Calculated properties

We ran PET-OMAD-S (machine-learned potential) on CuInSn$_2$P$_4$ (#82) (+3.6% shear strain between [100] and [001]) and found that its energy relative to the unstrained cell is 4.035 meV/atom and its shear stress is 1.552 GPa.
We ran CHGNet 0.3.0+D3(BJ) (machine-learned potential) on ordered In$_{0.5}$Ga$_{0.5}$P (#156) (+4.5% shear strain between [11-20] and [1-100]) and found that its energy relative to the unstrained cell is 1.209 meV/atom and its shear stress is 0.433 GPa.
When mixed-valence perovskite CsAuI$_3$ (+2.4% biaxial strain in the (100) plane) is calculated with PBE, the energy relative to the unstrained cell is 1.911 meV/atom and the mean in-plane stress, positive in tension is 0.279 GPa.
We ran PBEsol on Pb$_2$GaSbO$_6$ (#123) (+2% biaxial strain in the (100) plane) and found that its energy relative to the unstrained cell is 9.022 meV/atom and its mean in-plane stress, positive in tension is 5.540 GPa.
When W2MoSi6 (C2/m) (+1.5% biaxial strain in the (001) plane) is calculated with PET-MAD-S 1.6 (machine-learned potential), the energy relative to the unstrained cell is 8.646 meV/atom and the mean in-plane stress, positive in tension is 6.667 GPa.
When MgZn$_5$O$_6$ (#157) (+1% biaxial strain in the (10-10) plane) is calculated with PET-OMAD-S (machine-learned potential), the energy relative to the unstrained cell is 1.348 meV/atom and the mean in-plane stress, positive in tension is 1.834 GPa.
We ran B3LYP on SnOS (#198) (+3% uniaxial strain along [110]) (remark: doubtful: it includes the strain energy of another functional's geometry) and found that its energy relative to the unstrained cell is -0.181 meV/atom.
We ran MACE-MPA-0 (machine-learned potential) on Pb5Hf4ZrO15 (Cmm2) (+2% biaxial strain in the (001) plane) and found that its energy relative to the unstrained cell is 8.256 meV/atom and its mean in-plane stress, positive in tension is 4.310 GPa.
We ran BLYP on lanthanum copper oxyselenide (#129) (+2% biaxial strain in the (110) plane) and found that its energy relative to the unstrained cell is 4.756 meV/atom and its mean in-plane stress, positive in tension is 1.970 GPa.
We ran PBEsol on MgZnO2 (Cm) (-0.75% biaxial strain in the (001) plane) and found that its energy relative to the unstrained cell is 0.834 meV/atom and its mean in-plane stress, positive in tension is -1.359 GPa.
When AgCuAl$_3$ (#10) (+0.5% uniaxial strain along [100]) is calculated with PET-OMat-S (machine-learned potential), the energy relative to the unstrained cell is 0.095 meV/atom and the uniaxial stress, positive in tension is 0.379 GPa.
When a 2D slab of Ge$_2$PBr (+2.4% biaxial strain in its plane) is calculated with PBE, the energy relative to the unstrained cell is 5.601 meV/atom and the mean in-plane stress, positive in tension is 1.620 N/m.
We ran PET-MAD-S 1.6 (machine-learned potential) on ordered In$_{0.75}$Ga$_{0.25}$P (#8) (-0.5% biaxial strain in the (100) plane) and found that its energy relative to the unstrained cell is 0.533 meV/atom and its mean in-plane stress, positive in tension is -0.733 GPa.
When Fe2Co2Ni (I4mm) (+2.4% shear strain between [110] and [001]) is calculated with EAM (force field), the energy relative to the unstrained cell is 2.477 meV/atom and the shear stress is 2.916 GPa.
When Pt$_5$Rh$_3$ (#139) (+0.5% biaxial strain in the (001) plane) is calculated with PET-OMat-S (machine-learned potential), the energy relative to the unstrained cell is 0.610 meV/atom and the mean in-plane stress, positive in tension is 1.235 GPa.
When sodium zinc orthosilicate (#7) (+1.2% biaxial strain in the (001) plane) is calculated with MACE-MPA-0 (machine-learned potential), the energy relative to the unstrained cell is 0.996 meV/atom and the mean in-plane stress, positive in tension is 1.024 GPa.